Calculated properties

formula & space group & case & method & result \\
\hline
GaRuV$_{6}$ & No. 200 & 99Ru Mössbauer spectrum & r2SCAN & isomeric shift of ruthenium referred to Ru metal 0.39 mm/s; e²qQ for Ru 0.00 mm/s \\
Mg10Si3O14(OH)4 & Pnnm & - & r2SCAN & occupation n_1s per H atom 0.3; band center ε_1s − E$_{VBM}$ of occupied H states -5.09 eV; occupation n_3p per Si atom 0.9; band center ε_3p − E$_{VBM}$ of occupied Si states -3.81 eV; occupation n_2p per O atom 5.3; band center ε_2p − E$_{VBM}$ of occupied O states -2.07 eV \\
antifluorite Rh$_{2}$As & - & - & r2SCAN & λ$_{dip}$ (reflectance) 440 nm; R at the reflectance dip 38 % \\
Rb5PaO5 & C2/c & - & r2SCAN & average atomic basin volume of rubidium from Bader analysis 26.8 Å^3; average atomic basin volume of protactinium from Bader analysis 19.2 Å^3; average atomic basin volume of oxygen from Bader analysis 18.9 Å^3 \\
La2Pd6Ge & C2/m & - & r2SCAN & average atomic basin volume of lanthanum from Bader analysis 20.4 Å^3; average atomic basin volume of palladium from Bader analysis 19.1 Å^3; average atomic basin volume of germanium from Bader analysis 15.5 Å^3 \\
Am$_{2}$SrSe$_{4}$ & No. 122 & - & r2SCAN+rVV10 & V$_{zz}$ at the Sr nucleus 2.36 ×10²¹ V/m²; η$_{Q}$(Sr) 0.00; Sr quadrupolar coupling magnitude 17.4 MHz; highest ν$_{NQR}$(Sr) 2.90 MHz; V$_{zz}$ at the Se nucleus 3.10 ×10²¹ V/m²; η$_{Q}$(Se) 0.87 \\
La2Pd2Bi & P4/mbm & - & r2SCAN+rVV10 & elastic shear modulus 22.1 GPa; elastic modulus 60.8 GPa; Poisson coefficient 0.37; calculated density 9.27 g/cm^3; hydrostatic bulk modulus 80.6 GPa; elastic anisotropy (universal index) 0.28 \\
AlNiPt$_{2}$ & No. 65 & - & r2SCAN & absolute value of the spin moment μ$_{S}$ at the Ni site (SOC included) 0.64 μB; total spin moment (SOC included) 0.76 μB per formula unit \\
TlP$_{4}$N$_{7}$ & No. 31 & - & r2SCAN & average net Bader charge per Tl atom 0.77 e; average net Bader charge per P atom 3.63 e; average net Bader charge per N atom -2.19 e \\
AgTi$_{2}$N & No. 63 & - & r2SCAN & nearest-neighbour Ti–N distance 2.04 Å; Ag–Ag nearest-neighbor distance 2.66 Å \\
AuPt$_{4}$Ba$_{2}$Ge$_{3}$ & No. 115 & - & r2SCAN & DOS(E$_{F}$) 0.48 per eV per atom \\
Hf$_{3}$AgK$_{3}$S$_{8}$ & No. 166 & - & r2SCAN & conduction-band effective mass 0.77 mₑ \\
RuCeS$_{3}$ & No. 62 & - & r2SCAN & r2SCAN band gap before spin-orbit correction 0.37 eV \\
Na3LiZnRuO6 & C2 & - & r2SCAN shifted to the HSE06 gap & computed onset energy in excess of the band gap E$_{g}$ 0.12 eV; direct optical absorption onset E$_{onset}$ at 10 μm⁻¹ 0.63 eV; α at 589 nm (direct transitions only) 26 per μm; photovoltaic efficiency limit of a 0.5 μm film from direct optical transitions 14.0 % \\
AuNiSi$_{2}$ & No. 164 & - & r2SCAN & average atomic basin volume of nickel from Bader analysis 12.1 Å^3; average atomic basin volume of gold from Bader analysis 21.2 Å^3; average atomic basin volume of silicon from Bader analysis 12.9 Å^3 \\
In$_{2}$K$_{2}$As$_{3}$ & No. 14 & - & r2SCAN+rVV10 & formation energy from the elements -0.6 eV per atom \\